First-principles data

NaPd3Ge2 in Imma, substitutional silver impurity at the palladium site (Ag(Pd)) (site 2 of 2), 1 in every 18 substituted | DFT (PBEsol) | D(E) averaged from about 0.4 eV below to about 0.4 eV above EF 0.239 states/eV per atom
LaScNi2Sn2 in P-3m1, As substituting for Sn, 25% As | DFT (PBEsol) | D(E) averaged from about 0.4 eV below to about 0.4 eV above EF 0.607 states/eV per atom
TaNb2WS8 in Pmm2, substitutional chlorine impurity at the sulfur site (Cl(S)) (next to 1 Nb and 2 Ta), 1 in every 16 substituted | DFT (PBEsol) | D(E) averaged from about 0.4 eV below to about 0.4 eV above EF 0.448 states/eV per atom
Rh16Al15Sb in Fm-3m | HSEsol | D(E) averaged from about 0.4 eV below to about 0.4 eV above EF 0.353 states/eV per atom
Hf5Sn4 in P63/mcm, substitutional gallium impurity at the tin site (Ga(Sn)) (8-fold site), 1 in every 16 substituted | DFT (r2SCAN) | D(E) averaged from about 0.4 eV below to about 0.4 eV above EF 0.498 states/eV per atom
SrCaPd4In2 in P-6m2, neutral Ca-on-Sr antisite, 32-atom cell | r2SCAN+SOC | D(E) averaged from about 0.4 eV below to about 0.4 eV above EF 0.443 states/eV per atom
Heusler MnPd2Sn, substitutional lead impurity at the tin site (Pb(Sn)), 1 in every 8 substituted | optPBE-vdW | D(E) averaged from about 0.4 eV below to about 0.4 eV above EF 0.502 states/eV per atom | near-EF spin polarization -22.86 % | total spin magnetic moment of the cell 32.89 Bohr magnetons | largest local magnetic moment (spin contribution) 3.874 Bohr magnetons
C54-TiSi2, substitutional bismuth impurity at the titanium site (Bi(Ti)), 1 in every 12 substituted | HISS | D(E) averaged from about 0.4 eV below to about 0.4 eV above EF 0.282 states/eV per atom